O₆₄PbZr₃₁ (#111) was studied in G0W0 from r2SCAN, before the exciton, where its calculated fundamental gap from G0W0 without electron–hole interaction equals 4.50 eV.

N₃Na₃O (#127) was studied in G0W0 from r2SCAN, before the exciton, where its calculated fundamental gap from G0W0 without electron–hole interaction equals 4.26 eV.